1. In3AuPd5 (P6_3/mcm, hexagonal), neutral point defect V(Au), cell size N_atoms = 36: r²SCAN+SOC density of states within about 0.4 eV of the Fermi level 0.342 states/eV per atom
2. VMgO3 (Cmcm, orthorhombic), point defect Nb(Mg), 1 of 6 replaced: hybrid DFT (HSE06) theoretical gap between filled and empty levels 0.333 eV, net spin moment of the cell 9 μB, largest spin moment on one atom 1.525 μB
3. Cu3Si (C2/m, monoclinic): DFT (LDA) density of states within about 0.4 eV of the Fermi level 0.305 states/eV per atom
4. ZnAg3Y4 (P4/mmm, tetragonal): vdW-DF2 (remark: doubtful: it includes the strain energy of another functional's geometry) formation energy -0.37 eV per atom
5. NpOI (P4/nmm, tetragonal), 2D sheet, 1 layer thick: rVV10+SOC net magnetic moment 1.24 μB per atom
6. TiWPt2Al4 (Pmm2), Zn substituting for Al (site 2 of 4), 1 in 16: DFT (r2SCAN) lattice constant a 3.858 Å, lattice constant b 4.010 Å, lattice constant c 7.825 Å, mean distance from the doped site to its 12 nearest neighbours 2.763 Å, change in volume per atom -0.161 %
7. ZnBeTe2 (11-20) (P3m1, trigonal), 4.1 Å thick: HSE12s (remark: doubtful: it includes the strain energy of another functional's geometry) surface energy 0.22 J/m²
8. Nb5Ba2O9 (P4/mmm, tetragonal): DFT (LDA) density of states within about 0.4 eV of the Fermi level 0.221 states/eV per atom
9. Y8PtSe3S4 (R-3m), neutral H interstitial, 32-atom cell: DFT (r2SCAN) density of states within about 0.4 eV of the Fermi level 0.407 states/eV per atom
10. Bi2AuSb (10-10) (R-3m, rhombohedral), 7.4 Å thick: DFT (LDA) (remark: doubtful: it includes the strain energy of another functional's geometry) surface energy 0.58 J/m²
11. Ga4Au3ZnMg2Sr2 (Cm, monoclinic): DFT (r2SCAN) mean distance from Zn to its 3 nearest neighbours 2.538 Å, mean distance from Au to its 3 nearest neighbours 2.574 Å
12. Sc7CoBr12 (R-3), Se substituting for Br (site 1 of 2), 8.33% Se: DFT-PBEsol net spin moment of the cell 0.999 μB, largest spin moment on one atom 0.113 μB
13. ZrIrCoZn (F-43m), (110) surface, 8.7 Å film: DFT (r2SCAN) mean distance to the nearest neighbour 2.571 Å, distance between the film's outermost nuclei 6.963 Å, shortest distance between two atoms 2.511 Å
14. Mg2LaPd (Cmcm): MVS density of states within about 0.2 eV of the Fermi level 0.481 states/eV per atom
15. HfZrNbN3 (P-6m2), Sn substituting for Hf, 1 in 8: DFT (r2SCAN) lattice constant a 3.102 Å, lattice constant c 16.60 Å, mean distance from the doped site to its 6 nearest neighbours 2.389 Å, change in volume per atom 1.014 %
16. S4O15I2 (P1), Se substituting for I (site 1 of 2), 25% Se: r²SCAN+D3(BJ) (remark: doubtful: two programs disagree under rVV10) largest spin moment on one atom 0.264 μB